First-principles data

According to DFT-PBEsol, P42/nmc tetragonal Hf0.5Zr0.5O2, Al on 6.25% of cation sites, compensating O vacancies on 1.56% of O sites (coherent with the (111) plane of the polar phase at -1% biaxial strain, in its own most stable orientation, one SQS supercell (Hf15Zr15Al2O63)) (remark: not checked against measurements; the tetragonal cell is distorted, and is tetragonal only on average) has a mean high-frequency relative permittivity of 5.21.

At the hybrid DFT (HSE06) level, ZrO2, tetragonal, S.G. P42/nmc, 37.5% of cation sites occupied by Ce (relaxed lattice parameters and positions (zero stress), one Zr20Ce12O64 SQS, no configurational averaging) (remark: not checked against measurements) shows a mean high-frequency relative permittivity of 5.07.

At the r2SCAN+rVV10 level, polar orthorhombic (Pca21) ZrO2 with Tm on 18.8% of the cation sites and compensating vacancies on 4.69% of the O sites (stress-free, one quasi-random Zr26Tm6O61 cell) (remark: not checked against measurements; the polar phase is strongly distorted) shows a mean high-frequency relative permittivity of 4.81.

At the r2SCAN+rVV10 level, polar o-HfO2 with 18.8% of the cations replaced by Sc and 4.69% of the O sites left vacant as compensation (relaxed lattice parameters and positions (zero stress), one Hf26Sc6O61 SQS, no configurational averaging) (remark: not checked against measurements; the polar phase is strongly distorted; a more distorted form of the stress-free polar phase is lower) shows a mean high-frequency relative permittivity of 4.64.